Formula  Space group  Case  Functional  Remark  Hole effective mass mh* harmonically averaged over directions [m_e]
SrCaSn2O6  Fm-3m  at 7.5 GPa  revTPSS  -  0.955
KNaSbNbO6  F-43m  +3% biaxial strain in the (110) plane  mBJ  doubtful  1.892
Ba2LaPO6  Fm-3m  -  PBEsol  doubtful  1.564
Pb2GeSiO8  C2/m  -  mBJ  -  3.418